Simulation summary

With HSE06, we obtain for BiSb$_{3}$Te$_{3}$ (space group R3m, no. 160) a calculated band gap E$_{g}$ of 0.00 eV.